crystal  symmetry  theory  calculated E_g (direct) [eV]
CsK2InCl4  P2/m  DFT (LDA)  3.246